Computed values

We ran r2SCAN meta-GGA on Pt substituting for Sc in wolframite-type ScTaO4 [P2/c] (1 in 4) and found that its substitution energy E_sub is 9.97 eV. We ran HSE06 hybrid DFT on an As substitutional on Al in orthorhombic Hf3AlN [Cmcm] (substituted fraction x = 1/6) (remark: doubtful: it includes the strain energy of another functional's geometry) and found that its substitution energy E_sub is -1.22 eV. When a Sn substitutional on As in tetragonal BaTaRuAs2 [I-4m2] (substituted fraction x = 1/10) is calculated with PET-OMAD-S (machine-learned potential), the substitution energy E_sub is 1.43 eV. We ran HSE06 hybrid DFT on a Zn substitutional on Cu in tetragonal Hf3Cu [P4/mmm] (substituted fraction x = 1/8) and found that its substitution energy E_sub is -0.16 eV. When a Cl substitutional on S (site 1 of 3) in orthorhombic Pb5CdS3Se3 [Pmm2] (substituted fraction x = 1/6) is calculated with DFT (PBEsol), the substitution energy E_sub is -0.19 eV. When W substituting for Zr (15-fold site) in Zr3Pd2Zn7 [C2/m] (1 in 9) is calculated with PET-OMAD-S (machine-learned potential), the substitution energy E_sub is 1.37 eV. When a Zn substitutional on Hg in monoclinic Hg2As3Br [C2/c] (substituted fraction x = 1/12) is calculated with r2SCAN meta-GGA, the substitution energy E_sub is -0.45 eV. When a Fe substitutional on Ta in trigonal TaSi2 [P3212] (substituted fraction x = 1/9) is calculated with HSE06 hybrid DFT (remark: doubtful: it includes the strain energy of another functional's geometry), the substitution energy E_sub is 3.35 eV. When a Pt substitutional on Ag in tetragonal Ca2IrAgC [P4/mmm] (substituted fraction x = 1/6) is calculated with DFT (PBEsol), the substitution energy E_sub is -0.37 eV. When a Mo substitutional on Hf in 1T-HfSe2 (substituted fraction x = 1/9) is calculated with DFT-LDA (remark: doubtful: it includes the strain energy of another functional's geometry), the substitution energy E_sub is 3.54 eV. When a vanadium substitutional on Ti in tetragonal Ti2Rh4Ni2B [I4/mmm] (substituted fraction x = 1/8) is calculated with vdW-DF3-opt1 (remark: doubtful: it includes the strain energy of another functional's geometry), the substitution energy E_sub is 1.56 eV. We ran r2SCAN meta-GGA on C substituting for N (site 1 of 6) in Sc4InAlN6 [Pmm2] (1 in 24) and found that its substitution energy E_sub is 3.83 eV. We ran DFT (PBEsol) on a Co substitutional on Cu in monoclinic Y2CuTe [P21/m] (substituted fraction x = 1/8) and found that its substitution energy E_sub is 0.15 eV. We ran r2SCAN meta-GGA on a Ge substitutional on Sn in orthorhombic BaAu2AlSn [Cmme] (substituted fraction x = 1/6) and found that its substitution energy E_sub is 0.45 eV. We ran r2SCAN+D3(BJ)-ATM on a Si substitutional on Ge in hexagonal Zr3CuAl3Ge2 [P-62m] (substituted fraction x = 1/6) and found that its substitution energy E_sub is -0.15 eV. When an In substitutional on Fe in L12 Fe3Pt [Pm-3m] (substituted fraction x = 1/24) is calculated with HSE06 hybrid DFT (remark: doubtful: the cells may differ in a second way, such as a distortion that only some of them made, so their differences needn't come from the stated change), the substitution energy E_sub is -1.12 eV. When a Sr substitutional on Nb (6-fold site) in tetragonal Nb3Si2 [P4/mbm] (substituted fraction x = 1/18) is calculated with rev-vdW-DF2 (remark: doubtful: it includes the strain energy of another functional's geometry), the substitution energy E_sub is 2.85 eV. We ran r2SCAN+D3(BJ) on Zn substituting for Hg (site 2 of 2) in CdHgTe2 [P3m1] (1 in 8) and found that its substitution energy E_sub is -0.64 eV. We ran TM on a W substitutional on Pd (4-fold site) in trigonal Pd2Si [P31m] (substituted fraction x = 1/18) and found that its substitution energy E_sub is 2.98 eV. We ran PET-OMat-S (machine-learned potential) on Sc substituting for Y (16-fold site) in Y3Cu7Zn2 [C2/m] (1 in 9) and found that its substitution energy E_sub is -0.02 eV. When F substituting for O (next to 3 Ir) in TiIr3O8 [R-3] (1 in 16) is calculated with r2SCAN meta-GGA, the substitution energy E_sub is 0.02 eV. When a F substitutional on N in delta′-NbN (substituted fraction x = 1/18) is calculated with SOGGA (remark: doubtful: it includes the strain energy of another functional's geometry), the substitution energy E_sub is 2.24 eV. When a Tl substitutional on Al in cubic Ta3Al2C [P4132] (substituted fraction x = 1/16) is calculated with HSE06 hybrid DFT (remark: doubtful: it includes the strain energy of another functional's geometry), the substitution energy E_sub is 2.05 eV. We ran HSE06 hybrid DFT on Si substituting for Al in Ti2MnPt2CuAl2 [P-4m2] (1 in 8) and found that its substitution energy E_sub is 0.87 eV. We ran r2SCAN+rVV10 on a Ru substitutional on Rh in tetragonal ScRhCu2 [P4/mmm] (substituted fraction x = 1/8) and found that its substitution energy E_sub is 0.86 eV. We ran r2SCAN meta-GGA on a Cu substitutional on Si in B2 CoSi (substituted fraction x = 1/16) (remark: doubtful: it includes the strain energy of another functional's geometry) and found that its substitution energy E_sub is -0.76 eV. When a Sb substitutional on B in c-BP (substituted fraction x = 1/27) is calculated with SevenNet-0 (machine-learned potential), the substitution energy E_sub is 3.12 eV. We ran PBEsol+D3(BJ) on a B substitutional on Zn in tetragonal ZnGaAlS4 [I-4] (substituted fraction x = 1/5) (remark: doubtful: it includes the strain energy of another functional's geometry) and found that its substitution energy E_sub is 3.00 eV. When a Ni substitutional on Hg in cinnabar-type HgSe [P3221] (substituted fraction x = 1/12) is calculated with MACE-MPA-0 (machine-learned potential) (remark: doubtful: it includes the strain energy of another functional's geometry), the substitution energy E_sub is 0.73 eV. When Pt substituting for Si in MgCu2SiSe4 [Pmn21] (1 in 4) is calculated with MACE-MPA-0 (machine-learned potential), the substitution energy E_sub is 1.77 eV. When Ga substituting for Zn in PbSn2ZnS4 [P1] (1 in 4) is calculated with DFT (PBEsol), the substitution energy E_sub is 0.59 eV. When a Cd substitutional on Al in trigonal Co2AlSi2 [P-3m1] (substituted fraction x = 1/9) is calculated with GAM, the substitution energy E_sub is 2.78 eV.